Computed values

According to PBEsol on r2SCAN geometries, substitutional Bi on the Pd site in amorphous Pd₇₈Cu₆Si₁₆ (arithmetic mean over sites) (remark: not checked against measurements; a learned potential made the glass; only 2 sites gave a value; sites were chosen for an easy hop of the host's atom) has a binding energy to a neighbouring Pd vacancy (positive if they attract) of 0.28 eV and a barrier to hop into a neighbouring Pd vacancy of 0.63 eV.
At the PBEsol on r2SCAN geometries level, substitutional Ir on the Pd site in amorphous Pd₇₈Cu₆Si₁₆ (arithmetic mean over sites) (remark: not checked against measurements; a learned potential made the glass; sites were chosen for an easy hop of the host's atom) shows a binding energy to a neighbouring Pd vacancy (positive if they attract) of -0.05 eV and a barrier to hop into a neighbouring Pd vacancy of 0.52 eV.
According to r2SCAN, substitutional Cu on the Pd site in amorphous Pd₈₀Si₂₀ (arithmetic mean over sites) (remark: not checked against measurements; a learned potential made the glass; some hops differ from the host atom's; sites were chosen for an easy hop of the host's atom) has a binding energy to a neighbouring Pd vacancy (positive if they attract) of -0.08 eV.
According to RPBE on r2SCAN geometries, W on Pd's site in amorphous Pd78Cu6Si16 (mean over sites) (remark: not checked against measurements; a learned potential made the glass; some hops differ from the host atom's; sites were chosen for an easy hop of the host's atom) has a binding energy to a neighbouring Pd vacancy (positive if they attract) of -0.11 eV.
According to RPBE on r2SCAN geometries, substitutional Ru on the Pd site in amorphous Pd₈₀Si₂₀ (arithmetic mean over sites) (remark: not checked against measurements; a learned potential made the glass; some hops don't start from their lowest state; some hops differ from the host atom's; only 2 sites gave a value; sites were chosen for an easy hop of the host's atom) has a binding energy to a neighbouring Pd vacancy (positive if they attract) of -0.16 eV.